Calculated properties

gaseous LuCl3; PBE0-D3(BJ); R(Lu-Cl), central atom-ligand 2.390 Å; intrinsic atomic orbital charge on the central Lu 1.23 e; central-atom Lu charge from Bader charge analysis 2.13 e